First-principles data

We ran r²SCAN on Hf₂SrBaO₆ [Fm3̄m] and found that its energy relative to the P4/mmm order with 33% unlike pairs is 3.809 meV/atom. When Ti₂LaKO₆ [P4/mmm] (ordering with P4/mmm symmetry, 67% of pairs unlike) is calculated with RPBE (remark: doubtful: it includes the strain energy of another functional's geometry), the energy relative to the P4/mmm order with 33% unlike pairs is 18.55 meV/atom.